With PBEsol, we obtain for the band of the Mo-C stretch of CH2 bonded to C and Mo (one mode per cell) at the reacting site after the step O-MoCl4* + AlEt3 → O-MoEtCl3* + AlEt2Cl (earlier: MoCl5 binds at O-H and loses Cl as HCl) on OH-terminated α-cristobalite SiO2(101) with 4.9 single Si-OH groups per nm² (computational cell 1.6 nm² in area) (remark: not checked against measurements; another conformer than in r2SCAN+rVV10; the product may have lower forms) an absolute IR intensity A per cell (E-field perpendicular to the surface) of 5.5 km/mol.
With r2SCAN+rVV10, we obtain for the band of the scissor of SiH2 bonded to C and Ge (one mode per cell) at the reacting site after the step SiH3CH3(g) → SiH2CH3* + H* (at two bonded surface atoms (bare Ge and bare Ge)) on otherwise H-terminated Si(110) (computational cell 1.3 nm² in area) (remark: not checked against measurements; the product may have lower forms) an absolute IR intensity A per cell (E-field perpendicular to the surface) of 0.1 km/mol.